{"formula": "ordered Hf0.5Zr0.5O2", "sg": "Pc, No. 7", "case": "Al(Hf) defect, polar orthorhombic phase, Hf and Zr in alternate (001) planes, charge -1, C1 symmetry, atom: the defect's Al, with 6 O as neighbours", "xc": "DFT-r2SCAN", "highest single-atom vibrational wavenumber with all other atoms frozen [cm^-1]": 375, "Einstein wavenumber along the intermediate principal axis (all other atoms fixed) [cm^-1]": 333, "Einstein wavenumber along the softest principal axis (all other atoms fixed) [cm^-1]": 328, "Einstein frequency along the stiffest axis (all other atoms fixed, 96-site supercell, single k-point) [cm^-1]": 374}